Computed values

1. In2 S1 Se1 in Imm2, neutral In vacancy (V_In) (site 1 of 4), 32-atom cell: LDA calculated largest gap near EF 0.539 eV, calculated electronic gap between occupied and empty levels 0.000 eV
2. Cd2SnSi2O8 in C2/m: LDA calculated largest gap near EF 1.028 eV, calculated electronic gap between occupied and empty levels 1.028 eV
3. Mg3 Ni5 O8 in R-3m: HSE06 (remark: not the ground state) calculated largest gap near EF 3.565 eV, calculated electronic gap between occupied and empty levels 3.565 eV, largest local spin magnetic moment μ_spin 1.757 Bohr magnetons
4. strontium tellurite in P2_1/c, S-on-O substitution (S_O) (site 3 of 3), 1 in 24: CAM-B3LYP calculated largest gap near EF 7.705 eV, calculated electronic gap between occupied and empty levels 7.705 eV
5. Mg1 S1 Se7 Zn7 in Cm: CAM-B3LYP calculated largest gap near EF 5.407 eV, calculated electronic gap between occupied and empty levels 5.407 eV
6. nickel perrhenate in P-3m1, neutral Re vacancy (V_Re), 33-atom cell: DD-r²SCANH calculated largest gap near EF 3.894 eV, calculated electronic gap between occupied and empty levels 3.894 eV, total spin magnetic moment of the cell 7 Bohr magnetons, largest local spin magnetic moment μ_spin 1.797 Bohr magnetons
7. Cu2 S3 Si1 in Cmc2_1, Sb-on-Cu substitution (Sb_Cu), 1 in 12: rev-vdW-DF2 calculated largest gap near EF 0.474 eV, calculated electronic gap between occupied and empty levels 0.474 eV; vs expt.: undoped Cu2 S3 Si1 (phase not stated): band gap 2.56 eV
8. Al5 As5 Ga1 P1 in Pmm2, Si-on-P substitution (Si_P), 1 in 4: LDA calculated largest gap near EF 1.059 eV, calculated electronic gap between occupied and empty levels 0.000 eV
9. O4 Sc1 Y1 in Cm, Ti-on-Y substitution (Ti_Y), 12.5% Ti: HISS (remark: doubtful) calculated largest gap near EF 4.103 eV
10. Al2 Te6 Zn3 in R3, neutral Zn self-interstitial (Zn_i), 33-atom cell: PBEsol calculated largest gap near EF 0.698 eV, calculated electronic gap between occupied and empty levels 0.698 eV
11. kyanite (Al2SiO5), Au-on-Al substitution (Au_Al) (site 4 of 4), 1 in 8: LDA+U (remark: doubtful: the moment doesn't fit the electron count, so bands are partly filled on this k-mesh) calculated largest gap near EF 2.673 eV, calculated electronic gap between occupied and empty levels 0.000 eV; vs expt.: undoped Al2SiO5 (kyanite, P-1): band gap 9.4 eV (300 K, normal-incidence specular reflectance)
12. O4 Pt1 Sn1, neutral O vacancy (V_O) (next to 1 Pt and 2 Sn) in a sheet, 36-atom cell: HSEsol calculated largest gap near EF 2.871 eV, calculated electronic gap between occupied and empty levels 2.871 eV
13. N2 Sc4 Se3 in C2/m, neutral Sc vacancy (V_Sc) (11-fold site), 27-atom cell: HSE06 (remark: doubtful: the moment doesn't fit the electron count, so bands are partly filled on this k-mesh) calculated largest gap near EF 0.929 eV, calculated electronic gap between occupied and empty levels 0.000 eV, total spin magnetic moment of the cell 1.25 Bohr magnetons, largest local spin magnetic moment μ_spin 0.542 Bohr magnetons
14. cesium lead iodide in Cmcm: r²SCAN+rVV10 calculated largest gap near EF 2.746 eV, calculated electronic gap between occupied and empty levels 2.746 eV
15. tantalum(V) nitride in Cmcm, Sn-on-Ta substitution (Sn_Ta) (site 2 of 2), 8.33% Sn: HSE06 calculated largest gap near EF 2.346 eV, calculated electronic gap between occupied and empty levels 0.000 eV
16. Al4 Ga3 P7 in R3, neutral antisite P on the Al sublattice (P_Al) (site 2 of 2), 28-atom cell: HSE06 calculated largest gap near EF 1.411 eV, calculated electronic gap between occupied and empty levels 0.575 eV